| formula | system | method | result |
|---|---|---|---|
| gaseous OsOCl4⁻ | doublet, anion of: tetrachlorooxoosmium | ωB97X-D3(BJ) | distance between Os and O 1.679 Å; minimum center–ligand bond length r(Os–Cl) 2.256 Å; longest Os–Cl distance from the central atom to a ligand 2.358 Å; smallest angle subtended at osmium by two bonded chlorine atoms 88 °; largest ∠Cl–Os–Cl 171 °; smallest Cl–Os–O bond angle 94 ° |
| gaseous OsO2F2⁻ | doublet, anion of: difluorodioxoosmium | ωB97X-D3(BJ) | center–ligand internuclear distance R(Os–O) 1.696 Å; center–ligand internuclear distance R(Os–F) 1.960 Å; F–Os–F angle 77 °; smallest F–Os–O bond angle 87 °; maximum F–Os–O valence angle 164 °; O–Os–O angle 110 ° |